DFT results

r2SCAN meta-GGA run on CrB-type nickel monoboride, biaxial ε_∥ = +2%, (001) plane finished: near-Fermi-level density of states (DOS, window half-width ≈ 0.2 eV) = 0.280 states/eV per atom, mean carrier speed at the Fermi energy = 4.670 10⁵ m/s, direction-averaged ω_p = 5.014 eV, product of resistivity and electron mean free path, averaged over directions = 10.86 10⁻¹⁶ Ω m², strain energy E_s = 8.848 meV atom⁻¹, mean in-plane normal stress in the tension-positive convention = 8.736 GPa
DFT (PBEsol) run on TiTaMoAl (P4mm) finished: near-Fermi-level density of states (DOS, window half-width ≈ 0.2 eV) = 0.508 states/eV per atom, Hill shear modulus = 78.85 GPa, Young's modulus E in the Hill approximation = 204.7 GPa, C11 = 276.8 GPa, C12 = 126.8 GPa, C13 = 121.2 GPa
WC run on titanium diantimonide (I4/mcm, tetragonal), biaxial ε_∥ = +0.5%, (001) plane (remark: doubtful) finished: near-Fermi-level density of states (DOS, window half-width ≈ 0.2 eV) = 0.276 states/eV per atom
r2SCAN meta-GGA run on SrAlSi (P-6m2) finished: near-Fermi-level density of states (DOS, window half-width ≈ 0.2 eV) = 0.386 states/eV per atom, mean carrier speed at the Fermi energy = 6.010 10⁵ m/s, direction-averaged ω_p = 3.997 eV, basal-plane Drude plasma energy ħω_p = 4.322 eV, bare c-axis plasma frequency ω_p,c = 3.248 eV, product of resistivity and electron mean free path, averaged over directions = 19.77 10⁻¹⁶ Ω m²
PW91 run on RhPtCuAl3 (P4mm) finished: near-Fermi-level density of states (DOS, window half-width ≈ 0.2 eV) = 0.350 states/eV per atom
DFT (PBEsol) run on rock-salt titanium carbide (Fm-3m, cubic) finished: near-Fermi-level density of states (DOS, window half-width ≈ 0.2 eV) = 0.150 states/eV per atom, mean carrier speed at the Fermi energy = 5.629 10⁵ m/s, direction-averaged ω_p = 3.571 eV, product of resistivity and electron mean free path, averaged over directions = 23.83 10⁻¹⁶ Ω m²
r2SCAN meta-GGA run on sodium (Im-3m, cubic) finished: near-Fermi-level density of states (DOS, window half-width ≈ 0.2 eV) = 0.443 states/eV per atom, mean carrier speed at the Fermi energy = 11.20 10⁵ m/s, Hill shear modulus = 2.88 GPa, Young's modulus E in the Hill approximation = 7.69 GPa, C11 = 8.80 GPa, C12 = 7.19 GPa [observed: shear modulus = 2.53 GPa, Young's modulus = 6.8 GPa (bcc), C11 = 7.4 GPa (bcc, 298 K), C12 = 6.22 GPa (single crystal, 299 K, low reliability)]
DFT (PBE) run on TiHfC2 (I41/amd, tetragonal), constrained to the TiTaC2 lattice finished: near-Fermi-level density of states (DOS, window half-width ≈ 0.2 eV) = 0.137 states/eV per atom